r2SCAN on r2SCAN+rVV10 geometries run on phosphosilicate glass with one P to eight Si (modelled as Si32P4O74), reaction P=O + NH3 → P(NH2)-OH of one molecule with one P=O bond, at one 1.46 Å bond picked as typical, with the attacked P bonded to O at 1.46, O at 1.55, O at 1.57 and O at 1.58 Å, and the double bond's O to 1 P (remark: not checked against measurements; the glass is a bond-switching model; other bonds change too) finished: energy of the molecular precursor state relative to the gas-phase molecule plus the empty glass = 0.12 eV
RPBE run on Ni diffusion along the Σ5 (001) twist grain boundary in fcc Cu (remark: the same calculation in r2SCAN missed its lab check; may depend on the cell's width) finished: E_m of the Ni interstitial/interstitialcy along [310] = 0.27 eV, E_m of the Ni interstitial/interstitialcy along [-130] = 0.27 eV
PBE0-D3(BJ)//ωB97X-D3(BJ) run on OH⁻ + TeO fragmentation channel in DEA to gaseous TeO(OH) (remark: not checked against measurements) finished: reaction threshold energy from thermochemistry at 0 K = 1.10 eV
unimolecular rate theory on PBE0-D3(BJ) run on gaseous CH3CH(CH3)NC(CH3)NC(CH3)CH3, 10 Pa in a N2 background of 100 Pa (remark: the same calculation in ωB97M-V missed its lab check on main-group rates; faster routes may be missing) finished: log10 of the upper-bound overall first-order rate of one-step unimolecular decomposition in s⁻¹ at 100 °C = -21.6, log10 of the upper-bound overall first-order rate of one-step unimolecular decomposition in s⁻¹ at 200 °C = -12.7, log10 of the upper-bound overall first-order rate of one-step unimolecular decomposition in s⁻¹ at 300 °C = -6.9, log10 of the upper-bound overall first-order rate of one-step unimolecular decomposition in s⁻¹ at 400 °C = -2.8, lower bound on decomposition temperature T_dec, defined by a total one-step unimolecular rate of 0.01 s⁻¹ = 425 °C
RPBE ΔSCF on r2SCAN+rVV10 geometries run on bare Ru(0001), C atom (in C5H7CuO2; bonded to 3 H and C; C-C 1.51 Å) of the adsorbed product of the step Cu(acac)2 → Cu(acac)* + acac*, coverage 0.99 per nm² (remark: its lab check passed, but had no case like this; the product may have lower forms) finished: C 1s core-electron binding energy (CEBE) from E_F on a scale anchored to one measured line = 284.81 eV
HSE06 ΔSCF on r2SCAN+rVV10 geometries run on (2×1)-reconstructed Si0.5Ge0.5(100) with each dimer atom capped by a single H, Al atom (bonded to H and 3 Cl) of intact adsorbed AlCl3, adsorbed at an areal density of 0.82/nm² (remark: not checked against measurements; one random arrangement of the alloy) finished: Al 2p3/2 chemical shift referenced to the aluminum atom bonded to 3 Cl in the free AlCl3 molecule = -3.01 eV
HSE06 hybrid DFT run on 4H-SiC, Mg_Si center, 4H polytype, charge +1, spin 3/2, on the quasi-cubic site of Si, about C3v symmetry, nucleus: C with 3 Si at 1.86 Å and 1 Mg at 2.16 Å, with the most spin, mean of 4 alike finished: principal ¹³C hyperfine coupling constant of smallest magnitude = -1.13 MHz, intermediate-magnitude principal value of the ¹³C hyperfine tensor = -1.54 MHz, ¹³C hyperfine tensor eigenvalue with the largest absolute value = 42.4 MHz, core polarisation term of the ¹³C isotropic HFCC = -17.6 MHz
CCSD(T)//ωB97X-D3(BJ) run on the gas-phase insertion SiF4 + SiH2 → SiH2FSiF3 (remark: the same calculation in ωB97M-V missed its lab check on activation energies) finished: enthalpic barrier at 298 K from infinitely separated reactants along the singlet reaction path = 26.6 kJ mol⁻¹